Q: What does r²SCAN+rVV10 give for a single W adatom on TiN(111), with a full layer of O in the places of the next N (unreacted with the surface) (remark: this method missed its lab check; an idealized termination)?
A: The −E_ads, relative to the free atom (positive for stable adsorption) is 3.87 eV.